## Sb2OSe2 (P4/nmm), -2% uniaxial strain along [100]
PBE+D4 results
elastic strain energy: 2.516 meV per atom
σ_uniaxial (tensile > 0): -1.819 GPa

## Cs2NaI3 (P-3m1)
DFT-PBE results
volume: 51.5 Å³ per atom

## AgCu2In (F-43m)
DFT-PBE results
volume: 16.0 Å³ per atom

## Ba2YTaO6 (P4/mmm), -2% uniaxial strain along [110]
DFT-PBEsol results
length of lattice vector a: 5.912 angstrom
cell length c: 4.229 angstrom
D_calc: 7.198 g/cm^3
average nearest-neighbor distance ⟨dNN⟩: 2.201 angstrom
min. Y–1NN distance: 2.114 angstrom
d_max from Y to its first coordination shell: 2.262 angstrom